Calculated properties

Formula & Case & Functional & Remark & Result \\
\hline
the reaction MoO2(C2H4)I* → MoO2I* + C2H4* on Mo(110) & - & harmonic transition-state theory on rev-vdW-DF2 & this method missed its lab check on barriers; a bond is so stretched that an adsorbate may be little more than its pieces & log10 of the reverse rate constant in s⁻¹ at 300 °C, per site at unit coverages 3.1 \\
*SiH₄ → *SiH₃ + *H on Ru(0001) predosed with oxygen to 7.9 atoms nm⁻² & 1.02 nm² cell & harmonic transition-state theory on r2SCAN+rVV10//rev-vdW-DF2 & the same calculation in rev-vdW-DF2 missed its lab check on clean surfaces' barriers & log10 of the reverse rate constant in s⁻¹ at 300 °C, per site at unit coverages 13.1; log10 of the reactive sticking probability at 300 °C, assuming no blocking by the layer 0.0 \\
SiFN(CH₃)₂* → N(CH₃)₂* + SiF* on Si-terminated C54-TiSi₂(111) & - & harmonic transition-state theory on r2SCAN+rVV10//rev-vdW-DF2 & the same calculation in rev-vdW-DF2 missed its lab check on barriers; a lower minimum than the products' lies just after the saddle & log10 of the reverse rate constant in s⁻¹ at 300 °C, per site at unit coverages 9.6 \\
dissociation of CH₃CH₂CH₃* into CH₃CH₂CH₂* and H* on Si-terminated hexagonal MoSi₂(101̄1) & - & harmonic transition-state theory on RPBE//rev-vdW-DF2 & - & log10 of the reverse rate constant in s⁻¹ at 300 °C, per site at unit coverages -1.9; reactive sticking coefficient at 300 °C (log10) -19.5 \\